DFT results

Crystal, Symmetry, Case, Theory, Remark, Result, experimental value
V5Ru2Fe (100) surface, "I4/mmm, No. 139", thickness t = 8.3 Å, r2SCAN, -, work function 4.79 eV, -
Sr2FeNbO6, P21/c, "neutral Sr vacancy, 40-atom cell", PBEsol, "not the ground state; doubtful: the moment doesn't fit the electron count, so bands are partly filled on this k-mesh", calculated widest gap near the Fermi level 0.411 eV; calculated gap between filled and empty levels 0.000 eV, "undoped Sr2FeNbO6 (cubic double perovskite, Fm-3m): band gap 2.06 eV"